clean (111) surface of copper, C atom (in CO; bonded to O, and to 3 Cu of the surface; one of 2 alike) of the adsorbed product of the step Co(C5H5)(CO)* → Co(C5H5)* + CO* (earlier: CoCp(CO)2 dissociates at its bond to CO), coverage 1.14 × 10¹⁴ cm⁻²; r²SCAN ΔSCF on r²SCAN+rVV10 geometries (remark: not checked against measurements; may be in another magnetic state; the product may have lower forms); C 1s binding energy plus the adsorbate-free surface's work function, minus the 1s binding energy of C bonded to O and Co in gas-phase CoCp(CO)2: -2.35 eV; initial-state part of the C 1s shift (relative to C bonded to O and Co in gaseous CoCp(CO)2, after adding the adsorbate-free surface's work function): 1.08 eV; final-state (screening) part of the C 1s shift (relative to C bonded to O and Co in gaseous CoCp(CO)2, after adding the adsorbate-free surface's work function): -3.43 eV
Si(100)-p(2×2) buckled-dimer surface, adsorbate-free, reaction SiH3(NiPr2) → SiH3* + NiPr2* (dissociative adsorption), cell area 1.18 nm²; HSE06-D3(BJ)//r²SCAN+rVV10 (remark: its k-points omit Γ, so the gap may be too wide; the path was followed in a higher electronic state); calculated band gap of the thin slab with adsorbed products (surface states included): 0.89 eV